Simulation summary

transition-state theory on HSE06-D3(BJ)//r²SCAN+rVV10 gives MoO2Cl2 adsorbed on a full inhibitor layer of aniline (bound by aniline + OH* → C6H6N* + H2O; 3.6 per nm²), less one molecule per cell, on native cobalt oxide, modelled as wurtzite CoO(0001) with 5.7 bridging OH/nm² (A = 1.40 nm², P = 10 Pa) (remark: not checked against measurements; with estimated vibrations) a log10 of the equilibrium fractional coverage by the intact molecule, ignoring reactions (400 °C) of 0.0.
transition-state theory on HSE06-D3(BJ)//r²SCAN+rVV10 predicts that Mo(CO)6 adsorbed on GaN(0001) with 3/4 ML OH and 1/4 ML H2O on the top-layer Ga atoms (A = 1.05 nm², P = 10 Pa) (remark: not checked against measurements; the polar slab has an unscreened field; the slab has a lower form) has a log10 of the equilibrium fractional coverage by the intact molecule, ignoring reactions (250 °C) of -9.0.
transition-state theory on rev-vdW-DF2//r²SCAN+rVV10 gives Co(CO)3(NO) adsorbed on a full inhibitor layer of (dimethylamino)trimethylsilane (bound by SiMe3(NMe2) + H* → SiC3H9* + C2H7N; 0.7 per nm²) on SiOCH, modeled as methylated amorphous SiO2 with 2.8 Si-CH3 and 1.4 OH per nm² (A = 1.45 nm², P = 10 Pa) (remark: not checked against measurements; one patch of a glass that a learned potential made; the slab may have a lower form; with estimated vibrations) a log10 of the equilibrium fractional coverage by the intact molecule, ignoring reactions (250 °C) of -9.7.
transition-state theory on optB88-vdW//r²SCAN+rVV10 predicts that HfCl4 adsorbed on a full inhibitor layer of 1-octanethiol (bound by OctSH → C8H17S* + ½ H2; 5.7 per nm²), less one molecule per cell, on clean Ru(0001) (A = 1.57 nm², P = 10 Pa) (remark: not checked against measurements; it binds more strongly between the inhibitors; rates may be too high at low temperature; the reference layer relaxed to a lower form; with estimated vibrations) has a log10 of the equilibrium fractional coverage by the intact molecule, ignoring reactions (250 °C) of -8.9.
transition-state theory on optB88-vdW//r²SCAN+rVV10 predicts that dicobalt hexacarbonyl tert-butylacetylene adsorbed on a full inhibitor layer of butanethiol (bound by BuSH → C4H9S* + ½ H2; 5.6 per nm²), less one molecule per cell, on clean (100)-oriented TiN surface (A = 1.78 nm², P = 10 Pa) (remark: not checked against measurements; its electronic state is in doubt; the reference layer relaxed to a lower form; with estimated vibrations) has a log10 of the equilibrium fractional coverage by the intact molecule, ignoring reactions (250 °C) of -8.2.
transition-state theory on r²SCAN+rVV10 gives MoO2Cl2 adsorbed on θ-TaN(0001) with every next-layer N site taken by NH (A = 0.89 nm², P = 10 Pa) (remark: not checked against measurements; crowded by its periodic images; the adsorbed molecule is an ion) a log10 of the equilibrium fractional coverage by the intact molecule, ignoring reactions (250 °C) of -3.3.
transition-state theory on r²SCAN+rVV10 gives HfCl4 adsorbed on a full inhibitor layer of FC6H4NH2 (bound by FC6H4NH2 → C6H5NF* + ½ H2; 5.4 per nm²), less one molecule per cell, on clean Cu(111) (A = 1.48 nm², P = 10 Pa) (remark: not checked against measurements; with estimated vibrations) a log10 of the equilibrium fractional coverage by the intact molecule, ignoring reactions (250 °C) of -8.7.
transition-state theory on optB88-vdW//r²SCAN+rVV10 gives dimethylbis(methylcyclopentadienyl)hafnium adsorbed on clean Co(0001) (A = 1.47 nm², P = 10 Pa) (remark: not checked against measurements) a log10 of the equilibrium fractional coverage by the intact molecule, ignoring reactions (250 °C) of -5.6.
transition-state theory on r²SCAN+rVV10 gives MoOCl4 adsorbed on Si(110), with one H on each top Si atom (1.25 nm² cell, gas at 10 Pa) (remark: not checked against measurements; an electron probably moves on adsorption) a log10 of the equilibrium fractional coverage by the intact molecule, ignoring reactions (250 °C) of -7.3.
transition-state theory on rev-vdW-DF2//r²SCAN+rVV10 gives MoO2Cl2 adsorbed on a full inhibitor layer of ethanol (bound by EtOH → C2H5O* + ½ H2; 6.7 per nm²), less one molecule per cell, on clean W(110) (A = 1.48 nm², P = 10 Pa) (remark: not checked against measurements; it binds more strongly between the inhibitors; the adsorbed precursor is ionized, so this holds only at about one per cell; the reference layer relaxed to a lower form; with estimated vibrations) a log10 of the equilibrium fractional coverage by the intact molecule, ignoring reactions (400 °C) of -8.0.
transition-state theory on r²SCAN+rVV10 predicts that bis(cyclopentadienyl)dihydridomolybdenum adsorbed on a full inhibitor layer of acetic acid (bound by AcOH + NH2* → C2H3O2* + NH3; 4.3 per nm²), less one molecule per cell, on amorphous Si3N4 surface with 4.3 NH2 nm⁻² and 4.3 NH nm⁻² (A = 1.16 nm², P = 10 Pa) (remark: not checked against measurements; one patch of a glass that a learned potential made; the slab has a lower form; with estimated vibrations) has a log10 of the equilibrium fractional coverage by the intact molecule, ignoring reactions (250 °C) of -5.6.
transition-state theory on HSE06-D3(BJ)//r²SCAN+rVV10 gives MoCl5 adsorbed on a full inhibitor layer of (dimethylamino)trimethylsilane (bound by SiMe3(NMe2) + F* → C2H6N* + SiC3H9F; 2.5 per nm²) on F-terminated amorphous HfO2 (6.7 F nm⁻²) (A = 1.19 nm², P = 10 Pa) (remark: not checked against measurements; one patch of a glass that a learned potential made; the slab has a lower form; with estimated vibrations) a log10 of the equilibrium fractional coverage by the intact molecule, ignoring reactions (400 °C) of -4.4.